Simulation summary

trigonal KPbAlCl$_{6}$ (P312, trigonal)
functional: r2SCAN+rVV10
ΔE(VB1–VB2): 0.50 eV

monoclinic NaSr$_{2}$AlP$_{3}$ (C2/m, monoclinic)
functional: r²SCAN
ΔE(VB1–VB2): 0.17 eV

Rb2Sn2(NH3) (P21/c)
functional: r2SCAN+rVV10
ΔE(VB1–VB2): 0.00 eV

monoclinic Cs$_{2}$PbHgO$_{4}$ (C2, monoclinic)
functional: r²SCAN
ΔE(VB1–VB2): 0.18 eV

trigonal Tl$_{3}$HgZn$_{2}$F$_{9}$ (P$\bar{3}$m1, trigonal)
functional: r²SCAN
ΔE(VB1–VB2): 0.00 eV

monoclinic C$_{6}$H$_{9}$N$_{2}$O$_{5}$P (Cc, monoclinic)
functional: r2SCAN+rVV10
ΔE(VB1–VB2): 0.00 eV

Na2ScBr5 (Cmcm)
functional: r2SCAN+rVV10
ΔE(VB1–VB2): 0.10 eV

C36H16N4O2 (P-1)
functional: r2SCAN+rVV10
ΔE(VB1–VB2): 0.51 eV

cubic NaIrCdH$_{6}$ (F$\bar{4}$3m, cubic)
functional: r²SCAN
ΔE(VB1–VB2): 0.00 eV

AcSnF7 (P21)
functional: r²SCAN
ΔE(VB1–VB2): 0.01 eV

MgTiIrIn (F-43m)
functional: r²SCAN
ΔE(VB1–VB2): 0.00 eV

monoclinic C$_{18}$H$_{14}$FNO$_{4}$ (P2$_{1}$, monoclinic)
functional: r2SCAN+rVV10
ΔE(VB1–VB2): 0.00 eV

orthorhombic BaSrZnO$_{3}$ (Cmcm, orthorhombic)
functional: r²SCAN
ΔE(VB1–VB2): 0.00 eV

trigonal Li$_{2}$Nb$_{2}$SeS$_{3}$ (P3m1, trigonal)
functional: r²SCAN
ΔE(VB1–VB2): 0.60 eV

triclinic C$_{8}$H$_{22}$Al$_{2}$F$_{2}$N$_{2}$O$_{8}$P$_{2}$ (P$\bar{1}$, triclinic)
functional: r2SCAN+rVV10
ΔE(VB1–VB2): 0.01 eV

orthorhombic K$_{2}$BeF$_{4}$ (Pnma, orthorhombic)
functional: r²SCAN
ΔE(VB1–VB2): 0.00 eV

Na2PtTe2 (Cmc21)
functional: r2SCAN+rVV10
ΔE(VB1–VB2): 0.04 eV

orthorhombic BaAgAuS$_{2}$ (Cmme, orthorhombic)
functional: r²SCAN
ΔE(VB1–VB2): 1.06 eV

trigonal CsNaZrCl$_{6}$ (P$\bar{3}$1c, trigonal)
functional: r2SCAN+rVV10
ΔE(VB1–VB2): 0.00 eV

double perovskite LiLa$_{2}$TaO$_{6}$
functional: r²SCAN
ΔE(VB1–VB2): 0.00 eV

monoclinic Cs$_{2}$Pr$_{2}$ThTe$_{6}$ (C2/m, monoclinic)
functional: r2SCAN+rVV10
ΔE(VB1–VB2): 0.00 eV

triclinic C$_{18}$H$_{13}$Cl$_{2}$NO$_{3}$ (P$\bar{1}$, triclinic)
functional: r2SCAN+rVV10
ΔE(VB1–VB2): 0.03 eV

hexagonal C$_{4}$H$_{12}$BrP (P6$_{3}$mc, hexagonal)
functional: r2SCAN+rVV10
ΔE(VB1–VB2): 0.00 eV

triclinic C$_{8}$H$_{11}$N$_{3}$O$_{6}$S (P$\bar{1}$, triclinic)
functional: r2SCAN+rVV10
ΔE(VB1–VB2): 0.06 eV

monoclinic Ba$_{2}$CaRe$_{2}$N$_{6}$ (C2/m, monoclinic)
functional: r²SCAN
ΔE(VB1–VB2): 0.08 eV

orthorhombic RbCu$_{2}$I$_{3}$ (Cmcm, orthorhombic)
functional: r2SCAN+rVV10
ΔE(VB1–VB2): 0.00 eV

orthorhombic S (C222$_{1}$, orthorhombic)
functional: r2SCAN+rVV10
ΔE(VB1–VB2): 0.83 eV

Cu3NbTeSe3 (R3m)
functional: r²SCAN
ΔE(VB1–VB2): 0.00 eV

trigonal Dy$_{2}$CBrCl (P3m1, trigonal)
functional: r2SCAN+rVV10
ΔE(VB1–VB2): 0.00 eV

C6H4AgN3O3 (P-1)
functional: r2SCAN+rVV10
ΔE(VB1–VB2): 0.16 eV

tetragonal Cs$_{2}$TlBiO$_{4}$ (I$\bar{4}$, tetragonal)
functional: r²SCAN
ΔE(VB1–VB2): 1.88 eV

monoclinic SrInF$_{5}$ (C2/c, monoclinic)
functional: r²SCAN
ΔE(VB1–VB2): 0.00 eV